DFT results

Compound	Case	Functional	Remark	Integrated IR absorption intensity per cell, polarised along the surface normal [km/mol]
α-cristobalite SiO2(101) with 4.9 single silanols per nm²	band of the Si-O stretch of OH bonded to Hf and Si (one mode per cell) at the reacting site after the step O-HfCl3* + NH3 → O-HfCl2(NH2)* + HCl (earlier: HfCl4 binds at O-H and loses Cl as HCl), 1.6 nm² cell	r2SCAN+rVV10	not checked against measurements; the product may have lower forms	47
Si(001)-2×1 with all other surface sites capped by H	band of the antisymmetric deformation of CH3 bonded to Ge (2 modes per cell) at the reacting site after the step SiH3CH3(g) → SiH3* + CH3* (at neighbouring atoms of two dimers in one row (bare Ge and bare Ge)), simulation cell of 2.4 nm²	rev-vdW-DF2	not checked against measurements; the product may have lower forms	1.6